First-principles data

Compound & Space group & System & Theory & Result \\
\hline
Ta3Mo5 & Immm & (011) surface, ending in half a plane of Ta over Mo, Mo, Ta, Mo and Ta & r²SCAN & outward displacement of the outermost Ta atoms relative to the slab centre -0.21 Å \\
NiMnO2F2(110) & P2/c, monoclinic & F-terminated, with O beneath & r2SCAN+U & outward displacement of the outermost F atoms relative to the slab centre -0.10 Å \\
Ho3GaO6 & Cmc21 & (100) surface, ending in half a plane of O over Ho, half a plane of O and HoGaO2 & r²SCAN & outward displacement of the outermost O atoms relative to the slab centre -0.83 Å \\
LiSm2OsO6(010) & P2_1/c, monoclinic & O-terminated, with O beneath & r²SCAN & outward displacement of the outermost O atoms relative to the slab centre -0.15 Å \\
CaFe2O4-type BaLa2O4(100) & - & terminated by a half-occupied layer of Ba, with O beneath & r²SCAN & outward displacement of the outermost Ba atoms relative to the slab centre -0.17 Å \\
Y2ScCrS6(10-1) & P2_1/c, monoclinic & S-terminated, with S and S beneath & r²SCAN & outward displacement of the outermost S atoms relative to the slab centre -0.08 Å \\
VSiO(PO4)2 & P4/ncc & (100) surface, ending in half a plane of O over P, half a plane of O, O, O, VSiO, O, O, 2 O, P, P, 2 O and O & r2SCAN+U & outward displacement of the outermost O atoms relative to the slab centre 0.03 Å \\
La3RuSi3 & C2/m & (001) surface, ending in LaSi over La & r²SCAN & outward displacement of the outermost La atoms relative to the slab centre 0.06 Å; outward displacement of the outermost Si atoms relative to the slab centre -0.16 Å \\
alpha-RhBi2(010) & - & Bi-terminated, with Rh beneath & r²SCAN & outward displacement of the outermost Bi atoms relative to the slab centre 0.01 Å \\
BaInNbO5(100) & C2/c, monoclinic & O-terminated, with O and BaInNbO beneath & r²SCAN & outward displacement of the outermost O atoms relative to the slab centre -0.51 Å \\
Li2CuAs & P63/mmc & (0001) surface, ending in Li over CuAs & r²SCAN & outward displacement of the outermost Li atoms relative to the slab centre -0.08 Å \\
Ti2NbP(100) & Cmcm, orthorhombic & Ti2NbP-terminated, with Ti2NbP beneath & r²SCAN & outward displacement of the outermost Ti atoms relative to the slab centre -0.01 Å; outward displacement of the outermost P atoms relative to the slab centre 0.09 Å; outward displacement of the outermost Nb atoms relative to the slab centre -0.25 Å \\